DFT-r2SCAN gives Pd3SnSb (Cm) a real relative permittivity (n² − k²) at 633 nm of -5.2 and an imaginary permittivity ε″ at 633 nm of 17.
r2SCAN shifted to the HSE06 gap predicts that LiBaMnS3 (P21/m) has a calculated absorption onset relative to the band gap of 0.13 eV, a direct absorption onset at α = 10 μm⁻¹ of 1.93 eV, a direct optical absorption coefficient α at λ = 589 nm of 10 per μm and a maximum theoretical PV efficiency for a 0.5-micrometer-thick absorber (direct absorption only) of 28.4 %.
DFT-r2SCAN predicts that Sr2MgIn4Al3 (P-4m2) has a σ_abs/V for a small spherical nanoparticle in water at λ = 400–700 nm of 10 μm²/μm³ and a σ_abs/V for a small spherical nanoparticle in water at λ = 700–1350 nm of 4.9 μm²/μm³.
r2SCAN+U predicts that MnInPuCl6 (P-31c) has an electric field gradient V_zz at Mn of -0.152 ×10²¹ V/m², a η_Q(Mn) of 0.85, an absolute value of eQV_zz/h at the manganese nucleus of 1.21 MHz, a highest ν_NQR(Mn) of 0.329 MHz, an electric field gradient V_zz at In of -0.89 ×10²¹ V/m² and a η_Q(In) of 0.29.
DFT-r2SCAN predicts that BaCu2Ga2Al (Cmcm) has a compression modulus of 77 GPa.
DFT-r2SCAN predicts that Mg2Pd6P (Immm) has an intensity reflection coefficient at 450 nm of 46 %, an intensity reflection coefficient at 550 nm of 47 %, an intensity reflection coefficient at 633 nm of 58 % and an intensity reflection coefficient at 650 nm of 60 %.
r2SCAN+U predicts that Ca2BiNiO6 (P21/m) has a net magnetization of 0.095 T and a DOS spin polarization at E_F of 100 %.
DFT-r2SCAN predicts that Sc12RuAl3 (P4/mmm) has a Curie transition temperature of 245 K, a magnetic transition temperature (MFA) of 325 K, a paramagnetic Curie temperature θ_p of 211 K and a spin-wave bandwidth of 182 meV.
DFT-r2SCAN gives Co5As2 (P63cm) a mean Bader charge on cobalt atoms of 0.14 e and a mean Bader charge on arsenic atoms of -0.35 e.
DFT-r2SCAN predicts that Sc6CuSe2 (P-62m) has a modulus of rigidity of 47.7 GPa, an elastic modulus (E) of 119 GPa, a Poisson's ratio (μ) of 0.25, a D_calc of 4.56 g/cm3, a bulk modulus of elasticity of 79.5 GPa and an A^U of 0.35.
DFT-r2SCAN gives Sr2PdAu3Zn4 (P-4m2) a density of states at the Fermi level with spin-orbit coupling of 0.42 per eV per atom.
r2SCAN+rVV10 predicts that Ra2CdSb2 (Ibam) has a cell volume per atom of 40.1 Å³/atom.